Computed values

MS2 run on AlBaGeH in P3m1 finished: computed band gap = 0.90 eV
DFT (PBE) run on HfSiC2 in P-4m2, uniaxial [100] strain of -2% finished: E(ε) − E(0) = 4.703 meV/atom, σ (uniaxial, tension positive) = -5.360 GPa